LuAgTe2 (P-421m), (100) surface, 10.3 Å film
functional: r²SCAN+D3(BJ)-ATM+SOC
remark: doubtful: it includes the strain energy of another functional's geometry
surface energy γ: 0.61 J/m^2